Q: What does rev-vdW-DF2//r²SCAN+rVV10 give for the reaction N(surface) + 3 HF(g) → 3 F(surface) + NH3(g) on AlN(10-10):F,H (one F per top Al, one H per top N) with 2.2 N nm⁻² each swapped for 3 F (lateral cell area of 0.93 nm²) (remark: not checked against measurements; a rebuilt layer, which a real surface needn't reach)?
A: The mean ΔE_rxn from zero up to this coverage is -2.68 eV and the mean energy change of the reaction on going from 1.1 nm⁻² to this coverage is -3.28 eV.

Q: What does B3LYP-D4/C-PCM give for Si-Si bond cleavage in Si(SiH3)(OH)2-SiH3 (a cluster model of silicon) by F⁻ in aqueous solution (associative pathway, 6 additional explicit waters, etchant concentration 1 mol/L) (remark: this method missed its lab check)?
A: The G(top) − G(bottom) at 25 °C for the two points that set the ωB97M-V barrier is 52.6 kJ mol⁻¹.

Q: What does r²SCAN-D4/SMD//B3LYP-D4 with 12 explicit outer waters give for aqueous complex formation ([Ce(H3SiO4)(H2O)7]^2+ + H3SiO4^- = [Ce(H3SiO4)2(H2O)6]^+ + H2O) (ligand, in any protonation state: silicate) (remark: the same calculation in ωB97M-V/SMD missed its lab check; the method's mean absolute error on like measurements is 2.9 log units; Ce's f orbital was held fixed, which can move it by several kJ/mol)?
A: The log10 of the association constant at 25 °C is 3.3.

Task: estimate the HSE06 on r²SCAN geometries result for an O atom (bonded to 2 In and 1 Zn; 3.96 Å from the defect) at an O vacancy holding two H (charge 0; as two H on metals; the missing O was bonded to 2 In and 2 Zn; nearest metals In at 2.1 Å, Zn at 2.3 Å, In at 2.4 Å, Zn at 2.6 Å and Zn at 3.7 Å) in amorphous In-Ga-Zn oxide (In:Ga:Zn = 5:1:3) (remark: such values missed their lab check; a learned potential made the glass).
Answer: C_Q(¹⁷O) 5.42 MHz

Task: estimate the r²SCAN result for dititanium nitride in P4_2/mnm (anti-rutile-type structure, in shear on (010) along [001], other stresses relaxed).
Answer: effective elastic constant of the slowest sound wave at shear strain γ = 17.5% 17.0 GPa

Q: What does PBEsol ΔSCF on r²SCAN+rVV10 geometries give for a surface Hf atom (bonded to 6 O, and to O of the adsorbate; 1.9 Å below the adsorbate-free surface's top heavy atom) beside reacted acetylacetone (enol) (split into C5H7O2 (on Hf) and H (on O)) on hydroxylated monoclinic HfO2(-111), with 2.3 terminal OH, 2.3 bridging OH and 2.3 H2O per nm² (coverage 0.76 per nm²) (remark: its lab check passed, but had no case like this; its calibration, in a metal, may not carry over; other products may be lower; less sure for a transition metal in a compound)?
A: The Hf 4f7/2 BE (vs. E_vac of the adsorbate-free surface, one-point calibration to experiment) is 20.77 eV.

Q: What does finite-field PBEsol give for those unreacted O-H bonds that were held in place (1 per cell) around the step O-H* + HfCl4 → O-HfCl3* + HCl on OH/H-terminated Si(100)-(2×1) (one of each per dimer, all OH on the same side of the dimer row) (lateral cell size 1.2 nm²) (remark: not checked against measurements; each bond is taken as a local mode)?
A: The total infrared stretching intensity before the reaction step, polarised perpendicular to the surface is 17 km/mol.

Q: What does r²SCAN give for the vacancy–boron complex (V_{N}–B_{Ga}) in gallium(III) nitride (charge +3, Cs symmetry, local vibrational mode: the 9th highest of 9, in a phonon gap) (remark: its lab check passed, but had no case like this)?
A: The isotopic shift Δν in the harmonic approximation (¹⁰B relative to ¹¹B at the B atom of the defect) is 3.7 cm-1.

Q: What does HSE give for an interstitial gold atom (Au_{i}) in α-antimony tritelluride (remark: a lower state may be missing; this method missed its lab check)?
A: The most positive thermodynamically stable charge state is 1 e and the lowest stable charge state is -1 e.

Q: What does GGA-PBEsol give for Ag substituting for Al at the Σ3 (111)[1-10] symmetric tilt grain boundary in CsCl-type RuAl (one solute atom per 0.62 nm²) (remark: not checked against measurements)?
A: The segregation energy at the most stable site, relative to a substitutional site in bulk RuAl (negative = favorable segregation) is -1.14 eV.

Q: What does RPBE on r²SCAN geometries give for osmium diffusion by exchange with a vacancy in vanadium mononitride in P-6m2 (N-site species + V_N pair, chemical-potential range cut off by elemental precipitation or spontaneous vacancies, stability against other compounds not imposed) (remark: the same calculation in r2SCAN missed its lab check; diffusion in real samples may be far faster)?
A: The activation energy for diffusion including vacancy formation in the vanadium-rich limit is 2.84 eV and the activation energy for diffusion including vacancy formation in the nitrogen-rich limit is 4.79 eV.

Q: What does HSE06-D3(BJ)//r²SCAN+rVV10 give for a neutral S atom on Si's site in Si(001)-(2×1):H at an in-plane strain of +3.0% (2.51 nm² slab cell) (remark: r2SCAN+rVV10 missed its lab check; its electronic state is in doubt; may include the trapping of the dopant's carrier; the dopant has lost some of that site's bonds)?
A: The E(layer 6) − E(layer 9) is -0.15 eV.

Q: What does r²SCAN give for interstitial sodium at the 30° Shockley partial with an zinc core in zinc telluride in F-43m (Burgers vector 1/6⟨112⟩, line along ⟨110⟩, glide plane (111), core structure: glide set, unreconstructed, one defect per 17.3 Å of line)?
A: The d_NN(Na) at the dislocation core, q = -1 is 2.98 Å, the Loewdin partial charge of the sodium atom at the dislocation core, for overall defect charge -1 is 0.58 e, the lowest-energy site to core center distance (q = -1) is 0.5 Å and the percentage excess in Voronoi volume, in the pristine core, at its preferred site in charge state -1 is 5.4 %.

Task: estimate the result of a mean-field microkinetic model on rev-vdW-DF2 (worse than guessing on published processes) for thermal ALD of Rh on Rh(100) from Rh(cod)Cp, then O2, then H2 (doses: 10 Pa for 2 s then 100 Pa for 10 s then 100 Pa for 10 s, with 5 s purges, cod: 1,5-cyclooctadiene) (remark: this model missed its lab check; the model has no sink for the precursor's carbon, so any that stays limits growth; no sign that the precursor is stable; saturation is unsure, as dense layers rebuild the surface; the precursor may go on decomposing, so the real window may end far lower; the film may be impure).
Answer: ALD process window, max. temperature (50–400 °C scanned) 400 °C

Q: What does r²SCAN give for cubic SrTiO3 (Pm-3m) containing 6.2×10²⁰ cm⁻³ substitutional H on O sites (1.23% site fraction) (neutral dopants in a periodic supercell, undoped r2SCAN lattice parameters) (remark: not checked against measurements)?
A: The spin–orbit coupling (SOC) contribution to the Fermi level position above the conduction band bottom for rigid-band filling of the pure host to the same electron density is 0.009 eV.

Task: estimate the RPBE on rescaled r²SCAN geometries result for a free-standing 0.99 nm thick (010) film of ZrSi2 in Cmcm (6 atomic layers, both faces Si-terminated and cut 2.14 Å above the next Zr layer, 300 K, current along [001]) (remark: not checked against measurements).
Answer: ballistic conductance per unit width at E − E_F = -0.2 eV 10.3 G₀/nm, ballistic conductance per unit width at E − E_F = -0.1 eV 11.2 G₀/nm, ballistic conductance per unit width at E − E_F = +0.1 eV 9.14 G₀/nm and ballistic conductance per unit width at E − E_F = +0.2 eV 7.81 G₀/nm

Q: What does DD-PBE0 on HSE06 geometries give for the hafnium–hafnium complex (Hf_{Si}–Hf_{Si}) in α-quartz silicon dioxide (charge +1, spin 1/2, about C1 symmetry, nucleus: Si with 4 O at 1.59 to 1.63 Å, 3.53 Å from the atom with the most spin)?
A: The Voronoi spin population of the atom is 0.000 electrons.

Q: What does r²SCAN give for an additional zinc atom in an amorphous SiOCN matrix containing 11% hydrogen (charge state 0, averaged over the lowest-energy site in each cell) (remark: this method missed its lab check; the glass is a bond-switching model)?
A: The d_NN of Zn is 1.65 Å.

Q: What does HSE06-D3(BJ) on r²SCAN+rVV10 geometries give for a bilayer of GaSe-type GaInS2 (S-Ga-In-S from the bottom) on SnSe2 in AbC CbbC stacking (stacking order: bottom → top, anions: uppercase, in-plane lattices: strained to match) (remark: not checked against measurements)?
A: The change in electrostatic potential from the bottom vacuum to the top vacuum is -313.3 mV.

Task: estimate the rev-vdW-DF2 result for the SiH2Cl adsorbate on a tetragonal WSi2(112) slab with Si termination and a pre-existing W adlayer of 18.5 atoms nm⁻² (simulation cell of 1.24 nm² in the surface plane) (remark: an adsorbed state may be short-lived; the layer is metastable).
Answer: nearest surface W distance from adsorbate Si 2.42 Å, nearest surface W distance from adsorbate H 1.90 Å, nearest surface W distance from adsorbate Cl 2.46 Å, maximum Si–H bond distance in the adsorbate 1.70 Å and adsorbate Si–Cl bond length 2.36 Å

Task: estimate the GGA-PBEsol result for the solute Zn on the (100) surface of Cu in Fm-3m (unreconstructed, with the step along [011], on the vicinal (9 -1 1) surface with terraces 11.4 Å wide, one Zn per 7.6 Å of step, with Zn attached to the step as an adatom).
Answer: z − z(unrelaxed step edge) -0.07 Å, in-plane offset Δx from the unrelaxed step edge in the step-down direction 2.46 Å and minimum Zn-Cu distance 2.44 Å

Q: What does HSE give for the gallium–gallium complex (Ga_{Ge}–Ga_{Ge}) in tetragonal germanium oxide (charge 0, spin 1, about Cs symmetry, nucleus: Ga with 6 O at 1.89 to 2.06 Å, part of the defect, 2.06 Å from the atom with the most spin)?
A: The nuclear quadrupole coupling constant (NQCC) of gallium-69 is -14.6 MHz, the nuclear quadrupole coupling asymmetry η is 0.39, the Voronoi spin population of the atom is -0.006 electrons, the site-projected net spin of s character (PAW sphere) is -0.002 electrons, the integrated p spin density inside the atomic PAW sphere is -0.005 electrons and the d-projected spin magnetization within the atom's PAW sphere is -0.001 electrons.

Q: What does r²SCAN give for the hydrogen–hafnium complex (H_{i}–Hf_{Ga}) in beta-gallia (charge 0, on the Ga site with 6 O at 1.94 to 2.07 Å, atom: O with 2 Ga at 1.86 to 1.87 Å and 1 Hf at 2.05 Å, 2.1 Å from the defect)?
A: The ground-state Bader charge of O is -1.31 e and the Bader charge difference Δq of O (defective minus pristine crystal) is -0.01 e.

Q: What does r²SCAN with a full core hole give for an O atom (of a hydroxyl; neighbours Zn at 2.05 Å (which has 4 O), Ga at 2.08 Å (5 O), Zn at 2.15 Å (4 O); H at 0.978 Å; 0.98 Å from the defect) at interstitial H (charge +1; as a hydroxyl; nearest metals Zn at 2.4 Å, Ga at 2.4 Å, Zn at 2.4 Å, Ga at 2.6 Å and Zn at 3.0 Å) in amorphous Ga-Zn oxide (Ga:Zn = 1:1) (1 eV broadening, energy scale calibrated to ZnO's measured peak) (remark: not checked against measurements; a learned potential made the glass)?
A: The σ_abs at the only O K-edge peak is 1.39 Mb.

Task: estimate the one-shot HSE06 on r²SCAN+rVV10 orbitals and geometries result for a free-standing (110) film of 6 cation layers cut from rutile (P42/mnm) TiO2 (2×1 cell, bare, doped with 2 N for O and 1 O vacancy per 38 Å² cell, dopants in the middle layers) (remark: not checked against measurements; the k-mesh can miss a band edge).
Answer: ionisation potential referenced to the higher of the two faces' vacuum levels 8.25 eV and ionization energy of the surface with the lower vacuum level 8.05 eV

Q: What does PBEsol on r²SCAN geometries give for the recoil ejection of MoF from the surface of 1L MoS2 with 2.9 F_S substitutions per nm² (outward-normal kick to the whole MoF group incl. shared ligands, 5 Mo-S and 1 F-Mo bonds to the surface, Mo 1.53 Å below the highest atom, 1.40 nm² cell, 0 K) (remark: not checked against measurements)?
A: The unrelaxed removal energy of neutral MoF (all atoms fixed) is 12.66 eV.

Task: estimate the RPBE at r²SCAN's lattice result for the scandium–boron complex (Sc_{Si}–B_{Si}) in 4H-carborundum (4H polytype, charge 0, C1 symmetry, local vibrational mode: the highest of 3, mainly a stretch of C-B) (remark: may lie within the host's longitudinal optical band).
Answer: harmonic wavenumber 972 cm-1

Q: What does ωB97X-D3(BJ) give for the transition state of the gas-phase protolysis Ru(C2H5)Cp(CO)2 + HBr → RuCpBr(CO)2 + C2H6 (step 2 of the 2-step path with 2S+1 = 1)?
A: The r_Ru–C (bond cleaved in the reaction) is 2.78 Å, the Mayer bond order of the Ru–C bond broken in the reaction is 0.20, the r_H–Br (bond cleaved in the reaction) is 2.66 Å, the Mayer bond order of the H–Br bond broken in the reaction is 0.04, the Ru-Br internuclear distance for the bond formed in going from reactants to products is 3.30 Å and the Mayer bond order of the Ru–Br bond formed in the reaction is 0.23.

Q: What does RPBE on r²SCAN geometries give for the recoil ejection of TiO from the surface of clean TiN(100) after substituting O for N at 11.2 nm⁻² (TiO incl. shared ligands, outward surface-normal kick, 4 Ti-O, 3 O-Ti surface bonds, Ti 0.88 Å below the top atom, 0.71 nm² cell, 0 K) (remark: not checked against measurements)?
A: The unrelaxed removal energy of neutral TiO (all atoms fixed) is 7.62 eV.

Task: estimate the r²SCAN+rVV10 result for (V, Li) co-doped rutile TiO2 with 3 V and 1 Li on Ti sites in 16 formula units (most stable configuration found, fully relaxed cell, P1 symmetry) (remark: not checked against measurements).
Answer: ECoN(V) 4.1, max. V displacement from ideal site 0.30 Å, average length of the bonds to lithium 2.043 Å, minimum bond length around Li 1.979 Å, ECoN(Li) 5.9 and max. Li displacement from ideal site 0.07 Å

Task: estimate the r²SCAN with a full core hole result for the O atom (of those within 4 Å) whose 1s level changes most at an O vacancy (charge +2) in a-InGaZnO4 cooled at a rate of 270 × 10¹² K/s (remark: such values missed their lab check; a learned potential made the glass; some sites aren't minima in HSE06; some sites include a lasting rearrangement of the glass).
Answer: O K-edge XANES onset shift vs. the same atom without the defect (max of 34 sites) 0.70 eV, site-to-site variation in the shift of the oxygen K-edge onset (1σ, 34 sites) 0.51 eV, average defect-induced shift in the oxygen K-edge absorption onset over the 4 sites with 2 In and 1 Ga bonded neighbours, each referenced to the same atom without the defect -0.57 eV, average defect-induced shift in the oxygen K-edge absorption onset over the 3 sites with 2 In and 2 Zn bonded neighbours, each referenced to the same atom without the defect 0.44 eV, average defect-induced shift in the oxygen K-edge absorption onset over the 6 sites with 1 In and 2 Ga bonded neighbours, each referenced to the same atom without the defect -0.13 eV and ΔE_onset(O K-edge), defect minus pristine at the same atom, mean of 5 sites bonded to 1 In, 1 Ga and 2 Zn -0.07 eV

Task: estimate the rev-vdW-DF2 result for SiIOC(CH3)(CHC(CH3)(O)) adsorbed on Sc/Si-terminated ScSi(010) (axes c < a < b) (remark: some starts fell apart, so it may be short-lived).
Answer: maximum C–O bond distance in the adsorbate 1.46 Å, adsorbate O–Si bond length 1.72 Å and adsorbate Si–I bond length 2.80 Å